Calculated properties

Formula, Space group, System, Theory, Result
MgAs₄O₈, "P1̄, No. 2", -, GGA-PBEsol, lowest ω_opt(Γ) (< 0 if imaginary) -139.1 cm⁻¹; average ε_∞ 4.329; directionally averaged long-wavelength refractive index 2.081
Ag₂In₂Se₃S, "Pm, No. 6", under uniaxial strain of +2% in the [010] direction, PET-OMat-S (machine-learned potential), lowest ω_opt(Γ) (< 0 if imaginary) 21.66 cm⁻¹